Computed values

an adlayer of Al(CH3) on Al/Co-terminated CoAl(110), 0.91 nm² cell | rev-vdW-DF2 | mean Bader charge per adsorbate (8.8 per nm²): 0.98 e
adlayer of vtms on Al-terminated θ-CuAl2(001), 1.83 nm² cell, vtms: vinyltrimethylsilane, SiC5H12 | rev-vdW-DF2 | mean Bader charge per adsorbate (2.2 per nm²): -1.39 e | work function (2.7 per nm²): 3.92 eV